{"compound": "cristobalite (α) SiO2(101) holding 4.9 OCH3 per nm²", "system": "one impact of a neutral 25 eV Ar atom, incident along the normal, on a line that passes 2.00 Å from H 1.9 Å above the top and 1.51 Å from H 0.6 Å above the top, slab at 0 K", "method": "RPBE on r²SCAN geometries", "remark": "not checked against measurements; one trajectory, not a mean", "lasting energy change of the relaxed slab holding the Ar and whatever left it, at rest, relative to the untouched slab and the free projectile [eV]": 3.00}